First-principles data

crystal; space group; method; result
orthorhombic Al2GaB2P5; Imm2, orthorhombic; DFT (r2SCAN); "calculated density 3.014 g/cc; mean distance to the closest neighbouring atom 2.110 Å; lattice parameter a 3.556 Å; b-axis lattice constant 17.89 Å; unit cell dimension c 5.200 Å; mean nearest-neighbour (NN) separation for phosphorus 2.031 Å"
Ta2Ni4AlGe5; I4/mmm; DFT (r2SCAN); "calculated density 9.968 g/cc; mean distance to the closest neighbouring atom 2.564 Å; lattice parameter a 4.115 Å; unit cell dimension c 19.41 Å; average distance between Al and its 4 nearest neighbours 2.497 Å; average distance between Ge and its 4 nearest neighbours 2.527 Å"
Ba3SrNi2Bi2O12; P-4m2; DFT (r2SCAN); "calculated density 7.577 g/cc; mean distance to the closest neighbouring atom 2.137 Å; lattice parameter a 5.752 Å; unit cell dimension c 8.127 Å; average distance between Ba and its 12 nearest neighbours 2.888 Å; average distance between Sr and its 12 nearest neighbours 2.844 Å"
Ag2CdGeSe3Te; Amm2; DFT (r2SCAN); "calculated density 5.671 g/cc; mean distance to the closest neighbouring atom 2.527 Å; lattice parameter a 8.325 Å; b-axis lattice constant 8.628 Å; unit cell dimension c 12.48 Å; average distance between Cd and its 4 nearest neighbours 2.726 Å"
monoclinic GaAlW2Se8; Cm, monoclinic; DFT (r2SCAN); "calculated density 6.932 g/cc; mean distance to the closest neighbouring atom 2.455 Å; lattice parameter a 11.49 Å; b-axis lattice constant 7.108 Å; unit cell dimension c 6.491 Å; conventional unit-cell parameter β 97.91 deg"
Ag3TeSeS2F; Cm; DFT (r2SCAN); "calculated density 5.341 g/cc; mean distance to the closest neighbouring atom 2.362 Å; lattice parameter a 8.456 Å; b-axis lattice constant 7.433 Å; unit cell dimension c 6.159 Å; conventional unit-cell parameter β 99.89 deg"
tetragonal trisodium antimonate; P4_122, tetragonal; hybrid DFT (HSE06); "calculated density 4.330 g/cc; mean distance to the closest neighbouring atom 2.097 Å; lattice parameter a 6.542 Å; unit cell dimension c 9.130 Å; average distance between Na and its 2 nearest neighbours 2.290 Å"
orthorhombic Sn2Al2Au4SrBa; Imma, orthorhombic; DFT (r2SCAN); "calculated density 9.116 g/cc; mean distance to the closest neighbouring atom 2.811 Å; average distance between Ba and its 17 nearest neighbours 3.588 Å; average distance between Sr and its 17 nearest neighbours 3.572 Å"